At the r²SCAN level, an O atom (bonded to 3 Ga; 3.12 Å from the defect) at an O vacancy (charge 0; the missing O was bonded to 3 Ga; nearest metals Ga at 1.5 Å, Ga at 1.6 Å, Ga at 2.1 Å, Ga at 3.2 Å and Ga at 3.4 Å) in amorphous Ga2O3 (remark: not checked against measurements; a learned potential made the glass; with the core hole its sign may differ) shows an initial-state O 1s core-level shift (CLS) from the mean O binding energy in the defect-free film of -0.61 eV and a defect-induced initial-state shift in the O 1s binding energy of the same atom of 0.01 eV.
At the RPBE//rev-vdW-DF2 level, AlCl3 on the CH3O-modified Al3Ta(110) slab (aluminum termination, initial CH3O surface density 8.6 per nm²) (in-plane cell area 1.4 nm²) (remark: the same calculation in rev-vdW-DF2 missed its lab check on clean surfaces; the surface itself rearranges; the layer rearranges into a lower form than its reference; it may split as it lands; it binds differently on the clean surface) shows a ΔΔE_ads vs. clean surface (positive = weaker binding) of 1.60 eV.
At the PBEsol ΔSCF on r2SCAN+rVV10 geometries level, an N atom (bonded to 2 C and Hf; one of 2 alike) of intact adsorbed HfCp(NMe2)3 on clean GaAs(110) (θ = 0.74 nm⁻²) (remark: not checked against measurements) shows a core-level shift of N 1s, referenced to N bonded to 2 C and Hf in isolated HfCp(NMe2)3, mean of 3 such atoms of 0.24 eV.
According to r2SCAN+rVV10, Mo(CO)6 on chlorinated monoclinic HfO2(-111) with 2.3 singly coordinated (terminal) and 6.9 bridging Cl per nm² (intact molecule, surface coverage 0.76 nm^-2) has a shortest adsorbate-surface O(ads)···Cl(surf) contact (non-bonded) of 3.21 Å.
At the rev-vdW-DF2//r2SCAN+rVV10 level, RuCp2 adsorbed on α-cristobalite SiO2(101) with 4.9 NH2 per nm² (molecularly adsorbed at 0.61 per nm²) (remark: not checked against measurements; the surface is metastable, as it has a lower form) shows a binding energy to the surface (negative if bound) of -0.66 eV.
At the RPBE on r2SCAN geometries level, Cd migration by the interstitial mechanism in Ti3SiC2 (space group P63/mmc) (remark: not checked against measurements) shows an in-plane migration barrier, (001) plane of 0.62 eV and a transition-state solution energy of Cd, highest saddle, vs. elemental bulk Cd of 3.02 eV.
According to rev-vdW-DF2, CFCCHC(CF<sub>2</sub>)O on Al/Cu-terminated θ-CuAl<sub>2</sub>(101) (remark: this method missed its lab check; the surface itself rearranges) has a formation energy (gas-phase reference states: H<sub>2</sub>O, CH<sub>4</sub>, HF, H<sub>2</sub>) of 8.39 eV.
At the RPBE on rescaled r2SCAN geometries level, cleavage along a (111) plane doped with O at Si sites in Co1 Si2 (space group Fm-3m) (fluorite-type structure, 2.05 O per nm² (1 per 4 primitive surface cells), charge-neutral cell, cleaved between atomic planes 1.53 Å apart, Si-terminated on both sides) (remark: not checked against measurements; may be of another magnetic state) shows a change in relaxed work of separation per O atom (bulk-to-surface segregation energy, negative if embrittling) of -1.51 eV, a relative change in relaxed W<sub>sep</sub> vs. the pure crystal of -18.3 % and a Griffith work of fracture after relaxation (both fracture surfaces together) of 2.15 J/m2.
According to r2SCAN with semicore states, an O atom (bonded to 1 In and 2 Ga at 1.91 to 2.15 Å) in amorphous indium gallium oxide with an atomic In:Ga ratio of 1:2 (quenched, defect-free, sample ID 5) (remark: such values missed their lab check; a learned potential made the glass) has an electric quadrupole coupling constant C_Q of the O-17 nucleus of 3.40 MHz.
According to harmonic transition-state theory on optB88-vdW//rev-vdW-DF2, the reaction Ru(cymene)(chd)* + O* → Ru(cyclo[C(C(CH3)2)CHCHC(CH3)CHCH])(chd)* + OH* on Ru(0001) precovered with 7.5 O per nm² (1.59 nm² cell, chd: 1,3-cyclohexadiene, cymene: p-cymene) (remark: the same calculation in rev-vdW-DF2 missed its lab check on clean surfaces' barriers; includes a transfer of charge that depends on the cell, and is probably overstated; may be too fast, as any rise to the separated fragments isn't counted) has a log10 k<sub>fwd</sub> (s⁻¹ per site, unit coverages) at 200 °C of 5.3, a log10 k<sub>fwd</sub> (s⁻¹ per site, unit coverages) at 300 °C of 6.7 and a log10 k<sub>fwd</sub> (s⁻¹ per site, unit coverages) at 400 °C of 7.7.
At the harmonic transition-state theory on r2SCAN+rVV10//rev-vdW-DF2 level, the Ni(CO)* ⟶ Ni* + CO* dissociation on the Al-terminated (100) facet of NiAl (remark: the same calculation in rev-vdW-DF2 missed its lab check on barriers; the barrier may be too low, as DFT didn't follow the whole path) shows a decadic logarithm of the forward rate coefficient in s⁻¹ at 200 °C of -0.7, a decadic logarithm of the forward rate coefficient in s⁻¹ at 300 °C of 1.7, a decadic logarithm of the forward rate coefficient in s⁻¹ at 400 °C of 3.3 and a log₁₀(k_−1/s⁻¹), reverse step, per site with θ = 1 for each reacting adsorbate, T = 300 °C of 4.9.
According to LAK on r2SCAN geometries, a Ga atom (bonded to 4 O; 3.94 Å from the defect) at interstitial H (charge -1; as H on metal; nearest metals Zn at 1.7 Å, Zn at 1.9 Å, Zn at 2.5 Å, Zn at 2.8 Å and Zn at 3.1 Å) in amorphous In-Ga-Zn-O (In:Ga:Zn = 2:1:3) (remark: such values missed their lab check; a learned potential made the glass; usually not the lowest form at this charge; includes a lasting rearrangement of the glass) has a quadrupole interaction constant C_Q of the ⁷¹Ga nucleus of 4.3 MHz.
According to HSE06 on r2SCAN geometries, a Ga atom (with a share of the trapped electrons; neighbours O at 1.90, 1.91 and 1.96 Å; nearest metal In at 2.80 Å; 1.46 Å from the defect) at an O vacancy holding one H (charge -1; as H on metal; the missing O was bonded to 1 In, 1 Ga and 1 Zn; nearest metals Ga at 1.5 Å, In at 1.8 Å, Zn at 2.1 Å, In at 3.6 Å and In at 3.6 Å) in amorphous In-Ga-Zn-O (In:Ga:Zn = 2:1:1) (remark: such values missed their lab check; a learned potential made the glass; it may ionize in a larger cell; metals trap two of the electrons, and in HSE06 such forms are almost never as stable as charge +1) has a quadrupole interaction constant C_Q of the ⁷¹Ga nucleus of -21.9 MHz and an EFG asymmetry parameter η of 0.50.
According to ωB97M-V//ωB97X-D3(BJ), the gas-phase dissociation GeMe3(NMe2)⁺ → GeMe3 + NMe2⁺ (rearranged) (remark: not checked against measurements) has an E<sub>diss</sub> at 0 K of 1.76 eV.
At the r²SCAN level, an ordered alloy formed by replacing 1 out of every 4 Al atoms with B in Al1 N1 (space group P6<sub>3</sub>mc) (wurtzite, neutral Al<sub>3</sub>BN<sub>4</sub> cell (Cm), whole (0001) planes of B) (remark: B has broken a bond, so the cell is no longer wurtzite) shows a mean lattice parameter ⟨a⟩ (host-cell basis) of 3.107 Å, a mean b lattice parameter, host cell of 2.875 Å, an average lattice parameter c referred to the host unit cell of 4.860 Å, a mean host-cell angle β of 85.47 deg and a mean lattice angle γ of the host cell of 117.56 deg.
According to transition-state theory on RPBE with r2SCAN+rVV10's prefactor, a single Co adatom at a close-packed step on vicinal Mo(110) (remark: the same calculation in r2SCAN+rVV10 missed its lab check on barriers; functionals disagree on its spin) has a periphery-diffusion hopping rate per path along the foot of the step at 25 °C of 19000 s⁻¹, a periphery-diffusion hopping rate per path along the foot of the step at 100 °C of 820000 s⁻¹, a periphery-diffusion hopping rate per path along the foot of the step at 250 °C of 6e+07 s⁻¹ and a periphery-diffusion hopping rate per path along the foot of the step at 400 °C of 6.4e+08 s⁻¹.
At the r2SCAN on r2SCAN+rVV10 geometries level, a Cl atom (bonded to H, and to Si of the surface) of intact adsorbed HCl on bare (10-10)-oriented β-Si<sub>3</sub>N<sub>4</sub> surface (θ = 0.76 nm⁻²) (remark: at best metastable, as a reacted form is lower; less sure, as electrons probably drifted into a level that the hole pulls down) shows a Q<sub>Bader</sub> of Cl (final state, incl. core-hole charge) of 0.18 e and an adsorbate's uptake of Bader electrons in response to core ionisation (overstates the charge transfer) of 0.29.
According to r2SCAN+rVV10, the etch step (*Si)2(*SiH)Si(NH2) + HBr(g) → (*Si)2(*SiH)SiBr + NH3(g) (HBr replacing NH2) on Si(100)-(2×1), with one NH2 and one H on each dimer, and every NH2 on the same side of the row (1.18 nm² cell) (remark: this method missed its lab check on barriers; a higher saddle may lie on the way; a lower path may exist; the saddle covers only a later part of the step; the saddle covers only part of the step) has a backward barrier from the surface-bound products of 0.48 eV.
At the rev-vdW-DF2 level, the band of the C-H stretch of CH3 bonded to C (mixed with the C-H stretch of CH2 bonded to C and two Rh; the higher in wavenumber of 2 such; one mode per cell) at the reacting site before the step Et* + H* → C2H6 (earlier: C2H6 dissociates at a bond to H) on Rh(111) with no preadsorbed species (lateral cell size 1.0 nm²) (remark: not checked against measurements) shows an infrared band strength per cell for out-of-plane polarisation of 11 km/mol.
According to r²SCAN, brittle cleavage parallel to the (100) crystallographic plane of O1 Sr1 (space group Fm-3m) (cleaved between atomic layers 2.58 Å apart, each surface terminated by both Sr and O) has an unrelaxed E<sub>sep</sub> (opening δ = 0.15 Å) of 0.051 J/m2, an unrelaxed E<sub>sep</sub> (opening δ = 0.3 Å) of 0.165 J/m2, an unrelaxed E<sub>sep</sub> (opening δ = 0.45 Å) of 0.303 J/m2, an unrelaxed E<sub>sep</sub> (opening δ = 0.6 Å) of 0.443 J/m2, an unrelaxed E<sub>sep</sub> (opening δ = 0.8 Å) of 0.615 J/m2 and an unrelaxed E<sub>sep</sub> (opening δ = 1.05 Å) of 0.794 J/m2.
According to PBEsol on HSE06 geometries, a defect pair of the Si vacancy and vanadium incorporated on the Si sublattice in 4H-SiC (4H polytype, charge -1, spin 1, on the hexagonal site of Si and the quasi-cubic site of Si, about Cs symmetry, nucleus: Si with 4 C at 1.83 to 1.90 Å, 3.7 Å from the atom with the most spin, mean of 2 alike) has a Voronoi atomic spin population ρ of 0.007 electrons.
At the PBEsol on rescaled r2SCAN geometries level, a freestanding 0.69-nm-thick (100)-oriented thin film of As1 Nb1 (space group I4<sub>1</sub>md) (4 atomic layers thick, top surface covered by an ordered oxygen overlayer at 2.4 atoms nm⁻²) (remark: this method missed its lab check on elements' work functions) shows an electron work function W, mean of the top and bottom sides of 4.61 eV.
According to HSE06 on r2SCAN+rVV10 geometries, Ba:Hf<sub>0.5</sub>Zr<sub>0.5</sub>O<sub>2</sub> in the antipolar Pbca phase, 3.12 cation% Ba, with compensating V_O on 1.56% of O sites (-3% biaxial strain relative to the polar phase's (111) plane, lowest-energy orientation for this phase, one Zr<sub>16</sub>Hf<sub>15</sub>BaO<sub>63</sub> SQS cell) (remark: not checked against measurements) has a theoretical band gap E<sub>g</sub> (counting any defect levels) of 5.51 eV.
According to r2SCAN on HSE06 geometries, the point defect Co<sub>Hf</sub> in Hf1 O4 Zr1 (space group Pc) (polar orthorhombic phase, Hf and Zr in alternate (001) planes, charge -2, spin 3/2, about C1 symmetry, nucleus: Co with 6 O at 2.08 to 2.28 Å, part of the defect and with the most spin) (remark: transition-metal guests' couplings missed their lab check; the orbital term is left out, and may be large; in a test radical the isotropic part was over 25% off the all-electron value) has an isotropic HFC a<sub>iso</sub> for cobalt-59 of -146 MHz and an axial hyperfine interaction constant b for Co-59 (A∥ = a + 2b) of -8.74 MHz.